First-principles data

PBEsol on HSE06 geometries predicts that the point defect Pd$_\text{Ti}$ in rutile (titanium dioxide) (charge state +1, total spin 1/2, approximate point group C1) (remark: a lower, rearranged state exists) has a N↑ − N↓ summed over all O atoms of 0.95 electrons, a N↑ − N↓ summed over all Pd atoms of 0.13 electrons and a N↑ − N↓ summed over all Ti atoms of -0.08 electrons.
DD-PBE0 on HSE06 geometries gives the point defect Pd$_\text{Zr}$ in monoclinic zirconia (charge state -3, total spin 1/2, approximate point group C1) a N↑ − N↓ summed over all O atoms of 0.21 electrons, a N↑ − N↓ summed over all Pd atoms of 0.75 electrons and a N↑ − N↓ summed over all Zr atoms of 0.03 electrons.